First-principles data

We ran LDA (VWN) on ScPtPdIn (space group F-43m) and found that its density of states within about 0.2 eV of the Fermi energy is 0.482 states/eV per atom and its average Fermi velocity is 6.609 10⁵ m/s.